Calculated properties

crystal  space group  case  method  remark  result
Ba1 O7 Si2 Zn2  No. 63  -  r2SCAN  -  static dielectric constant 8.9
CdZn3Se4  P-43m  holes  r²SCAN + spin-orbit coupling  -  Seebeck coefficient at 900 K (doping 1e+18 per cm³) 686 μV/K; Seebeck coefficient at 900 K (doping 1e+19 per cm³) 488 μV/K; Seebeck coefficient at 900 K (doping 1e+20 per cm³) 296 μV/K; Seebeck coefficient at 900 K (doping 1e+21 per cm³) 139 μV/K
strontium molybdenum fluoride SrMoF7  No. 4  -  r²SCAN+U and HSE06  -  highest polar longitudinal frequency 682 cm-1
cobalt gallium sulfide CoGa2S4  No. 82  -  r2SCAN  without LO-TO splitting  highest zone-center phonon frequency 359 cm-1
magnesium copper phosphide MgCuP  No. 62  positive charge carriers (holes)  HSE06 + spin-orbit coupling  -  highest power factor over relaxation time (300 K) 8.5 ×10¹⁰ W/(m K² s); highest power factor over relaxation time (600 K) 25 ×10¹⁰ W/(m K² s); highest power factor over relaxation time (900 K) 44 ×10¹⁰ W/(m K² s)
indium chromium selenide InCrSe3  No. 62  -  r²SCAN+rVV10  -  mean phonon frequency (In) 129 cm-1; mean phonon frequency (Cr) 216 cm-1; mean phonon frequency (Se) 150 cm-1
KZnP  P63/mmc  -  r2SCAN  -  highest polar longitudinal frequency 368 cm-1
calcium iron oxide Ca5FeO6  No. 12  at a temperature of 300 K  r²SCAN+U  -  frequency below which heat is carried in 100 nm grains (50%) 109 cm-1; frequency below which heat is carried in 100 nm grains (90%) 338 cm-1
barium holmium oxide Ba3Ho4O9  No. 155  -  r2SCAN  signs depend on the cell's orientation  piezoelectric strain coefficient (d11) -0.3 pC/N; piezoelectric strain coefficient (d14) 4.3 pC/N
barium gold fluoride BaAu2F12  No. 215  -  r2SCAN  has imaginary modes  electronic permittivity 2.33; refractive index 1.53; birefringence 0.000; reflectance below the gap 0.043; electronic polarisability 19.9 Å³ per formula unit; highest polar longitudinal frequency 677 cm-1
HP-Bi2O3  P31c  electrons  r²SCAN + spin-orbit coupling  -  highest power factor over relaxation time (300 K) 4.2 ×10¹⁰ W/(m K² s); highest power factor over relaxation time (600 K) 11 ×10¹⁰ W/(m K² s); highest power factor over relaxation time (900 K) 19 ×10¹⁰ W/(m K² s)
yttrium manganese fluoride YMnF5  No. 15  -  HSE06  -  electronic permittivity 2.10; refractive index 1.45; birefringence 0.017; reflectance below the gap 0.034; electronic polarisability 6.96 Å³ per formula unit
Ba2 Mg1 O7 Si2  No. 113  negative charge carriers (e⁻)  r²SCAN + spin-orbit coupling  -  Seebeck coefficient at 900 K (doping 1e+18 per cm³) -545 μV/K; Seebeck coefficient at 900 K (doping 1e+19 per cm³) -348 μV/K; Seebeck coefficient at 900 K (doping 1e+20 per cm³) -166 μV/K
Rb2SrV4O12  P4/nbm  -  HSE06  -  electronic permittivity 2.93; refractive index 1.71; birefringence 0.041; reflectance below the gap 0.069; electronic polarisability 31.4 Å³ per formula unit
Nb3Sb(PO4)6  R3  -  r2SCAN  -  strongest infrared line 918 cm-1; strongest infrared line's intensity 9969 km/mol; total infrared intensity 55756 km/mol; highest polar longitudinal frequency 1235 cm-1
SmRh3C  Pm-3m  electrons  HSE06  -  Seebeck coefficient at 600 K (doping 1e+18 per cm³) -10 μV/K; Seebeck coefficient at 600 K (doping 1e+19 per cm³) -10 μV/K; Seebeck coefficient at 600 K (doping 1e+20 per cm³) -10 μV/K; Seebeck coefficient at 600 K (doping 1e+21 per cm³) -13 μV/K
B1 Ba1 O5 P1  No. 152  -  r2SCAN  -  largest shear thickness coupling k2 0.8 %; largest clamped film e31f 0.26 C/m²; largest harvesting figure 1.0 GPa
barium dysprosium zinc oxide Ba5Dy8Zn4O21  No. 87  -  r2SCAN  -  electronic permittivity 4.20; ionic permittivity 14.4; refractive index 2.05; birefringence 0.005; reflectance below the gap 0.118; electronic polarisability 66.3 Å³ per formula unit
Ba2YOsO6  Fm-3m  at 300 K  r2SCAN  -  frequency below which heat is carried (50%) 81 cm-1; frequency below which heat is carried (90%) 215 cm-1
Ag2 Cd1 Se2 Si1 Te2  No. 42  -  HSE06 + spin-orbit coupling  -  undoped Seebeck coefficient (600 K) -448 μV/K; undoped Seebeck coefficient (900 K) -298 μV/K
Cs1 F4 I1 O1  No. 62  -  r2SCAN  -  strongest infrared line 468 cm-1; strongest infrared line's intensity 462 km/mol; total infrared intensity 1564 km/mol; highest polar longitudinal frequency 900 cm-1
Cu1 La1 O1 Se1  No. 129  -  r2SCAN  -  rms displacement along one axis at 0 K (La) 0.033 Å; rms displacement along one axis at 0 K (Cu) 0.060 Å; rms displacement along one axis at 0 K (O) 0.057 Å; rms displacement along one axis at 0 K (Se) 0.044 Å
Ge5 Si11  No. 1  -  r2SCAN  -  highest polar longitudinal frequency 499 cm-1
Co-åkermanite (Ca2CoSi2O7)  -  -  r²SCAN+U and HSE06  -  elastic constant (C11) 148 GPa; elastic constant (C12) 96.2 GPa; elastic constant (C13) 57.1 GPa; elastic constant (C33) 159 GPa; elastic constant (C44) 23.9 GPa; elastic constant (C66) 55.4 GPa